* rhombohedral perovskite Cl3CsGe: r2SCAN+rVV10 total magnetic moment per atom 0.0 μ_B/atom
* Ti3Cu3O [Fd-3m]: r2SCAN total magnetic moment per atom 0.2 μ_B/atom